First-principles data

We ran r2SCAN on Co6PtNi (space group P-6m2) and found that its formation energy is -0.1 eV/atom. We ran PBEsol on Ta4C3Si (space group P63/mmc, hexagonal) and found that its formation energy is -0.6 eV/atom. We ran PBEsol on PbSnO2 (space group P4mm, tetragonal) (remark: doubtful: it includes the strain energy of another functional's geometry) and found that its formation energy is -1.2 eV/atom. When Ir3Co5Si8 (space group Cm, monoclinic) is calculated with PBE, the formation energy is -0.6 eV/atom. When Y2GaN3 (space group I4/mmm, tetragonal) is calculated with PBEsol, the formation energy is -1.2 eV/atom. We ran PET-OMAD-S (machine-learned potential) on TaW2N3 (space group P-6m2, hexagonal) and found that its formation energy is -0.7 eV/atom. When Pb3SeTe2 (space group P-6m2, hexagonal) is calculated with PBEsol, the formation energy is -0.4 eV/atom. We ran PBEsol on hafnium germanate (HfGeO4) (space group P2/c, monoclinic) (remark: doubtful: it includes the strain energy of another functional's geometry) and found that its formation energy is -2.7 eV/atom. When a sheet of VReS2Se2 is calculated with PBEsol, the formation energy is -0.7 eV/atom. We ran PBEsol on ZrNbSi4 (space group P2/c, monoclinic) and found that its formation energy is -0.7 eV/atom. When Ca3BN3 (space group P4/mmm, tetragonal) is calculated with optB88-vdW (remark: doubtful: it includes the strain energy of another functional's geometry), the formation energy is -1.4 eV/atom. We ran LDA on thorium dioxide (ThO2) (space group I41/amd, tetragonal) and found that its formation energy is -4.0 eV/atom. In experiments on ThO2 (Fm-3m), the formation enthalpy is -1200 kJ/mol, or -4.13 eV/atom. We ran PET-OMat-S (machine-learned potential) on HfSiGe2 (space group P-4m2, tetragonal) and found that its formation energy is 0.4 eV/atom. We ran LDA on CuFeSeTe (space group Pmm2, orthorhombic) (remark: doubtful: it includes the strain energy of another functional's geometry) and found that its formation energy is 0.0 eV/atom. We ran PBEsol on TaGe (space group P63/mmc, hexagonal) and found that its formation energy is -0.2 eV/atom. When MnFeCo3Ni3 (space group P4mm, tetragonal) is calculated with PBE, the formation energy is 0.0 eV/atom.